Simulation summary

Calculations on the initial uptake of tetrakis(dimethylamido)hafnium after the inhibitor bis(dimethylamino)dimethylsilane (100 Pa; a full layer wherever it stays) on bare W(110) vs. AlN(0001) with θ(NH₂) = 0.75 and θ(NH₃) = 0.25 per top Al atom (precursor at 10 Pa) with transition-state theory on optB88-vdW//r²SCAN+rVV10 (no better than guessing on published processes) (remark: r2SCAN+rVV10 missed its lab check on sticking probabilities; first steps on ideal surfaces, not a film's selectivity; this approach missed its lab check on selectivity; uptake on W(110) may be too high) yield a log10 of the ratio of the uptake rate on W(110) to that on AlN at 150 °C of -12.4, a log10 of the ratio of the uptake rate on W(110) to that on AlN at 250 °C of -10.5 and a log10 of the ratio of the uptake rate on W(110) to that on AlN at 350 °C of -9.2.